* MnB4 (Immm), parallel (FM) spin order: HSE12s net magnetization 0.2 μB per atom
* Pt4CoAl5 (P4/mmm): r2SCAN net magnetization 0.1 μB per atom